Simulation summary

| crystal | symmetry | case | method | remark | result |
|---|---|---|---|---|---|
| delafossite silver aluminum oxide | No. 166 | Va_Al defect, in equilibrium with the phases into which the crystal would decompose | r²SCAN with HSE06 band edges | further charges may be stable | formation energy in the +1 charge state with the Fermi level at the valence band maximum 6.47 eV; formation energy in the -2 charge state with the Fermi level at the valence band maximum 7.15 eV; formation energy in the -3 charge state with the Fermi level at the valence band maximum 8.53 eV |
| strontium gallate | No. 4 | Cl_O defect, site 2a at 0.34 0.49 0.35, in the growth that favours it most | r²SCAN with HSE06 band edges | - | formation energy in the +1 charge state with the Fermi level at the valence band maximum -1.64 eV; formation energy in the -1 charge state with the Fermi level at the valence band maximum 6.38 eV |
| rhombohedral LAO | - | O vacancy migration, 2+ charge state | r2SCAN | not checked against measurements | migration energy for a nearest-neighbour jump of 2.68 Å 0.68 eV |
| monoclinic hafnia | - | Sr_Hf-Sr_Hf associate | HSE06 | the host may rearrange around Sr_Hf–Sr_Hf(0) | spin magnetic moment in the 0 charge state 0 Bohr magnetons |
| low quartz (silicon dioxide) | - | Ga_Si-Sn_Si associate | HSE06 | the host may rearrange around Ga_Si–Sn_Si(+1); shallow levels aren't counted | highest charge state in which the defect is stable 1 e |
| Ca2Au3GaAl4(112) | No. 115 | AuAl-terminated, with Ca2AuGaAl2 beneath | r2SCAN | - | direction-averaged surface stress (tensile positive) 1.4 N/m |
| Ge7Si9 | Pm | (100) surface, ending in Ge2Si2 over Ge2Si2, Ge2Si2 and GeSi3, from the bulk band edges | HSE06 | - | ionization energy 5.03 eV |
| CaGaO(BO3) | No. 37 | self-localized hole | r2SCAN | - | polaron self-trapping energy 1.03 eV; energy level above the valence band maximum 2.38 eV; structural distortion energy ΔE_dist 1.35 eV; migration barrier 0.20 eV |
| NdRe2 | P63/mmc | (0001) surface, ending in half a plane of Re over Nd | r2SCAN | - | work function 2.48 eV |
| YSbSe3 | No. 11 | Sb_Se defect, site 2e at 0.42 0.25 0.34 | DD-RSH-CAM | - | charge-state transition level (+1/0) referenced to the VBM 0.05 eV; charge-state transition level (+1/0) under the CBM 1.41 eV; charge-state transition level (0/-1) referenced to the VBM 0.48 eV; charge-state transition level (0/-1) under the CBM 0.97 eV |
| Cu2In2TeS3 | No. 5 | Va_S defect, site 4c at 0.25 0.73 0.73, in the growth that favours it most | r²SCAN with HSE06 band edges | - | defect formation energy E^f for a mid-gap Fermi level 1.01 eV |
| Sb8Se3S9 | P-1 | F on S's site, site 2i at 0.06 0.06 0.38, in the growth that favours it most | r²SCAN+rVV10 with HSE06 band edges | further charges may be stable | defect formation energy E^f for a mid-gap Fermi level 0.31 eV |
| α-GeTe | R3m | Dy on Ge's site | HSE06 | further charges may be stable; 4f levels left out | charge-state transition level (+1/0) referenced to the VBM 0.73 eV; charge-state transition level (+1/0) under the CBM 0.00 eV |
| scandium carbodiimide | No. 167 | Hf_Sc defect, in equilibrium with the phases into which the crystal would decompose | r²SCAN with HSE06 band edges | further charges may be stable | formation energy in the +1 charge state with the Fermi level at the valence band maximum -2.02 eV; formation energy in the -1 charge state with the Fermi level at the valence band maximum 5.65 eV |
| Rb2GeS3 | No. 12 | Va_S defect, site 4i at 0.39 0 0.59 | r²SCAN+rVV10 with HSE06 band edges | further charges may be stable | charge-state transition level (+2/+1) referenced to the VBM 0.39 eV; charge-state transition level (+2/+1) under the CBM 3.00 eV; charge-state transition level (+1/0) referenced to the VBM 0.98 eV; charge-state transition level (+1/0) under the CBM 2.42 eV |
| ScNi(100) | No. 221 | Sc-terminated, with Ni beneath and, on the other side, Ni-terminated, with Sc beneath | r2SCAN | - | average surface energy of the two slab faces 1.98 J/m²; mean tensile surface stress τ (in-plane average) 0.6 N/m |
| β-gallium(III) oxide | No. 12 | Al_Ga-Va_O associate | r2SCAN | - | E_bind (Al_Ga^{0} + Va_O^{0} -> (Al_Ga–Va_O)^{0}, positive if bound) -0.15 eV |
| Pt2IrSe6 | No. 12 | - | r²SCAN+rVV10 | - | exfoliation energy (E_exf) 29.3 meV/Å^2; exfoliation energy 115 meV atom⁻¹; exfoliation energy from a more stable stacking 38.8 meV/Å^2; density of states D(EF) of the free-standing layer 0.66 per eV per atom; work function W of the 2D sheet 5.76 eV |
| thallium trifluoride(010) | No. 62 | F-terminated, with TlF beneath, from the bulk band edges | r2SCAN | - | electron affinity 8.12 eV |
| SnP2N4(010) | No. 35 | terminated by half a plane of SnN2, with 2 P beneath, from the bulk band edges | r2SCAN | - | ionization energy 5.98 eV |
| wurtzite gallium(III) nitride | - | In interstitial migration, 1+ charge state | RPA+ on r²SCAN's orbitals | In r2SCAN a form with the displaced host atom further from the guest, or the host further rearranged, lies up to 0.2 eV below the lowest compact form; this method missed its lab check | (0 0 1) in-plane migration barrier 1.52 eV |
| U(P2S6)2(110) | No. 88 | terminated by half a plane of S, with half a plane of S, S, P, P, S, S, S, U, S, S, S, P, P, S and 2 S beneath, from the bulk band edges | r²SCAN+rVV10 | - | electron affinity 5.27 eV |
| WMo3(001) | No. 123 | terminated by half a plane of Mo, with Mo and W beneath | r2SCAN | - | outward relaxation of surface Mo atoms relative to the slab center -0.28 angstrom |
| Sr4Ca3Mg(100) | No. 123 | terminated by Ca2Mg (out of Ca3Mg), with 4 Sr beneath and, on the other side, terminated by Ca (out of Ca3Mg), with 4 Sr beneath | r2SCAN | - | average surface energy of the two slab faces 0.52 J/m²; mean tensile surface stress τ (in-plane average) 0.2 N/m |